InGaAsSb in P4mm, (110) surface, 10.8 Å thin film by r2SCAN → surface energy per unit area 0.2 J/m^2
MgBe₂N₂ in P-3m1, (10-11) surface, 13.6 Å thin film by MACE-MPA-0 (machine-learned potential) → surface energy per unit area 1.4 J/m^2